crystal; symmetry; case; method; remark; result
In-Ga-Zn oxide (amorphous, 2:3:1 metal atomic ratio); -; Ga atom (bonded to 5 O at 1.85 to 2.14 Å), defect-free, quenched sample 3; r2SCAN meta-GGA; "such values missed their lab check; a learned potential made the glass"; "quadrupole coupling C_Q of ⁷¹Ga -14.6 MHz; field-gradient asymmetry η 0.70"
C on O's site with added H near the interface of amorphous HfO2 on amorphous InGaZn4O7; -; 0.2 Å into the amorphous HfO2 from interface 1; HSE06 hybrid DFT; "one site in one model; includes a wider rearrangement of the stack; an unsure charge correction; its depth differs with its charge; the passivant doesn't stay bonded at the defect; not checked against measurements"; "binding energy (positive if bound) relative to interstitial H 5.8 Å into the amorphous InGaZn4O7 (Fermi level at the VBM of amorphous InGaZn4O7) -0.19 eV; binding energy (positive if bound) relative to interstitial H 5.8 Å into the amorphous InGaZn4O7 (Fermi level at mid-gap of amorphous InGaZn4O7) -0.19 eV"
beta-Si3N4; -; defect pair of a germanium substitutional on silicon and a germanium substitutional on silicon, charge -1, spin 1/2, about C1 symmetry, nucleus: Ge with 4 N at 1.87 to 1.93 Å, part of the defect and with the most spin; r²SCAN on HSE06 geometries; "this charge is never the stable one; the sign means little, as η is near 1"; quadrupole coupling eQVzz/h of ⁷³Ge 24.0 MHz
TaB2; P6/mmm; bismuth substitutional on boron; PBEsol on r²SCAN geometries; not checked against measurements; solution energy (against bulk Bi and bulk B) 13.11 eV
arsenic atom replacing gallium in a free-standing GaSe monolayer; -; -; HSE06 hybrid DFT; such sites, shapes and spins missed their lab check; "net spin moment (charge 0) 0.0 μB; distance from the As atom to its nearest neighbour, Se (charge 0) 2.41 Å; Bader charge of the As atom (charge 0) 0.08 e; net spin moment (charge -1) 1 μB; distance from the As atom to its nearest neighbour, Ga (charge -1) 2.42 Å; Bader charge of the As atom (charge -1) 0.00 e"
SiO2/Si(001) under 1.5% biaxial tension; -; "O atom (bonded to 2 Si at 1.62 to 1.69 Å with an angle of 154°; 2.2 Å from the defect's centre; 1.9 Å into the Si from the interface) at a Si vacancy (charge -1; spin moment 1 μB; 2.1 Å into the Si from the interface) in a stack"; r²SCAN ΔSCF on HSE06 geometries; "atoms' shifts narrowly missed their lab check; one small model of the interface; the mean of any spin-split line; atoms move off their sites"; core-level O 1s binding-energy shift (relative to the same atom without the defect) -1.06 eV
cation-codoped polar orthorhombic ZrO2 containing La (9.38% of cation sites) and V (9.38% of cation sites); -; stress-free, one quasi-random Zr26La3V3O64 cell; r²SCAN+rVV10; the polar phase is strongly distorted; "mean static permittivity (at fixed strain) 33.5; static permittivity along the long axis a (at fixed strain) 24.3; static permittivity along b (at fixed strain) 34.1; static permittivity along the polar axis c (at fixed strain) 42.1"
vdW bilayer of In2S3 with α-In2Se3-type layers stacked AcBbA BcCaB and their four-coordinate sides in contact; -; at +2% biaxial strain, sites lettered from the bottom, anions in capitals; r²SCAN+rVV10; "not checked against measurements; a layer's own planes slip at some shifts, so it may keep its form only by symmetry"; "valence band maximum relative to the vacuum above (at 0.35 of the way from Γ to M) -7.441 eV; share of the valence band maximum on layer 1 from the bottom 100 %; share of the valence band maximum on layer 2 from the bottom 0.00 %; conduction band minimum relative to the vacuum above (at Γ) -6.156 eV; share of the conduction band minimum on layer 1 from the bottom 45 %; share of the conduction band minimum on layer 2 from the bottom 55 %"
reaction Si2Cl6* → 2 SiCl3* on Si-terminated CoSi2(111) precovered with 3.4 acac per nm²; -; 1.49 nm² cell, acac: acetylacetonate; optB88-vdW//rev-vdW-DF2; "the same calculation in rev-vdW-DF2 missed its lab check on clean surfaces' barriers; the surface itself rearranges; the layer rearranges into a lower form than its reference; the layer has a lower arrangement that the search missed; counts from the reactant's rearranged layer; the top may be too high, as its layer is in a higher form than the reactant's; the barrier may be too low, as DFT didn't follow the whole path"; activation barrier from the adsorbed reactant 0.95 eV
gas-phase dissociation LaCl3(NMe3)⁻ → LaCl2(NMe3)⁻ + Cl; -; -; ωB97M-V//ωB97X-D3(BJ); "not checked against measurements; a ground state's spin is unsure"; dissociation energy at 0 K 5.60 eV
CuAu-I ordered InGaAs2; -; defect pair of a beryllium substitutional on gallium and a silicon substitutional on indium, In and Ga in alternate (001) planes (the real alloy is mostly random), charge 0, C1 symmetry, local vibrational mode: the 3rd highest of 6, shared by the defect's Be and Si; r2SCAN meta-GGA; -; "harmonic wavenumber 372 cm-1; harmonic wavenumber (64-site cell, one k-point) 365 cm-1; harmonic wavenumber (³⁰Si in place of ²⁸Si at the defect's Si) 370 cm-1"
a single Sn adatom on TiN(111), with a full layer of NH in the places of the next N; -; -; r²SCAN+rVV10; "this method missed its lab check on barriers; an idealized termination"; hopping diffusion barrier in the easiest direction 0.585 eV
Mo3Si; Pm-3n; Sb migration by the vacancy mechanism, on Mo's site, paired with a vacancy of Mo; optB86b-vdW on r²SCAN geometries; "the same calculation in r2SCAN missed its lab check; an upper bound"; activation energy of diffusion at a fixed vacancy concentration 1.30 eV
In-Ga-Zn oxide (amorphous, 1:2:1 metal atomic ratio); -; "O atom (neighbours Zn at 1.91 Å (which has 4 O), Ga at 1.97 Å (4 O), Zn at 2.11 Å (5 O), In at 2.15 Å (6 O); 3.38 Å from the defect) at an O vacancy holding one H (charge 0; as H on metal; the missing O was bonded to 1 In, 1 Ga and 1 Zn; nearest metals Zn at 1.7 Å, Ga at 2.0 Å, In at 2.6 Å, Ga at 3.1 Å and Ga at 3.3 Å)"; HSE06 on r²SCAN geometries; "a learned potential made the glass; it may ionize in a larger cell; this form is never the stable one in HSE06"; "net s spin on the atom (in its PAW sphere) 0.005 electrons; net p spin on the atom (in its PAW sphere) 0.037 electrons"
SiH2Cl2* → SiHCl2* + H* step on Ni/Si-terminated NiSi(111) carrying 1.3 preadsorbed N,N'-diisopropylacetamidinate (iPr-amd) ligands per nm²; -; 1.54 nm² cell, iPr-amd: N,N'-diisopropylacetamidinate; RPBE//rev-vdW-DF2; "the saddle is mainly another motion than the bond's breaking; the clean surface's cell may differ in width"; energy of the transition state less that on the clean surface, both relative to the gas 0.35 eV
3C-SiC; F-43m; Zn on Si's site, 3C polytype, charge 0, spin 1, about C3v symmetry, nucleus: C with 4 Si at 1.89 to 1.90 Å, 2.96 Å from the atom with the most spin, mean of 6 alike; DD-PBE0 on HSE06 geometries; -; "isotropic ¹³C hyperfine coupling a 5.14 MHz; axial ¹³C hyperfine coupling b (A∥ = a + 2b) 2.64 MHz; net spin on the atom (in its Voronoi cell) 0.047 electrons"
W(110), with half a layer of O in threefold hollows (2×1); -; "surface W atom (bonded to 2 O and 10 W, and to C of the adsorbate; 1.1 Å below the adsorbate-free surface's top heavy atom) beside the adsorbed product of the step AlMe3 → AlMe2* + Me*, coverage 0.88 per nm²"; RPBE ΔSCF on r²SCAN+rVV10 geometries; "its lab check passed, but had no case like this; the product may have lower forms"; "core-level W 4f7/2 binding energy (from the Fermi level, calibrated to one measured line) 31.82 eV; core-level W 4f7/2 binding-energy shift (relative to the substrate's own line) 0.43 eV"
amorphous In-Ga-Zn oxide (In:Ga:Zn = 2:1:3); -; "Ga atom (bonded to 4 O; 3.88 Å from the defect) at an O vacancy (charge +2; the missing O was bonded to 2 In and 2 Zn; nearest metals In at 2.4 Å, In at 2.4 Å, Zn at 2.6 Å, Zn at 3.4 Å and Zn at 3.5 Å)"; HSE06 on r²SCAN geometries; "such values missed their lab check; a learned potential made the glass; the sign means little, as η is near 1"; quadrupole coupling C_Q of ⁷¹Ga -14.9 MHz
cyclo[CCCH2CH2CCHCH2CH]_ad + O_ad → cyclo[CCCH2CH2CCCH2CH]_ad + OH_ad on the (100) surface of Ir; -; -; harmonic transition-state theory on rev-vdW-DF2; this method missed its lab check on barriers; "log10 of the forward rate constant in s⁻¹ (200 °C, per site at unit coverages) 1.6; log10 of the forward rate constant in s⁻¹ (300 °C, per site at unit coverages) 3.6; log10 of the forward rate constant in s⁻¹ (400 °C, per site at unit coverages) 5.1; log10 of the backward rate constant in s⁻¹ (300 °C, per site at unit coverages) -1.4"
Ga3≡N• dangling bond near the Si3N4/polar GaN interfaces; -; 0.8 Å into the GaN from interface 2, the N face, (000-1), of GaN against Si3N4, total charge 0, reaction: N• + H2 → N-H + H; HSE06 hybrid DFT; "one path at one site in one model; not checked against measurements"; reaction energy from separated reactants to separated products -0.32 eV
a free-standing (110) film of 6 cation layers cut from rutile (P42/mnm) TiO2; -; 2×1 cell, bare, doped with 2 Sm for Ti and 1 O vacancy per 38 Å² cell, dopants in the second cation layer; one-shot HSE06 on r²SCAN+rVV10 orbitals and geometries; the same calculation in r2SCAN+rVV10 missed its lab check; segregation energy from the film's middle (negative if favorable) -0.270 eV per Sm
reactant complex of the gas-phase oxidative addition CuCp + HI → CuHCpI; -; singlet; ωB97X-D3(BJ); -; "I-H distance (bond that the reaction breaks) 1.61 Å; I-H Mayer bond order (bond that the reaction breaks) 0.95; Cu-I distance (bond that the reaction forms) 2.44 Å; Cu-I Mayer bond order (bond that the reaction forms) 0.61; Cu-H distance (bond that the reaction forms) 3.17 Å; Cu-H Mayer bond order (bond that the reaction forms) 0.00"
aqueous reaction of water with the SiGe model cluster SiH2(GeH3)-GeH3 that breaks the Si–Ge bond; -; 2 further explicit waters, in pure water, direct path with no adduct; r²SCAN-D4/SMD//B3LYP-D4; "this method missed its lab check; no saddle was found, so a constrained structure stands in for it"; Gibbs energy of the first transition state relative to the separated reactants (Si-O forms, Si-Ge breaks and H transfer, 25 °C) 125.9 kJ/mol
the reaction Si2Cl6* → SiCl2SiCl3* + Cl* on Si-terminated NiSi2(111) precovered with 5.2 CO per nm²; -; 1.15 nm² cell; rev-vdW-DF2; the surface itself rearranges; "Si-Cl distance in the transition state (breaking bond) 2.19 Å; magnitude of the transition state's imaginary frequency (rigid slab) 81 cm-1; net Bader charge on the adsorbate in the transition state -0.30 e; zero-point correction to the forward barrier -0.02 eV"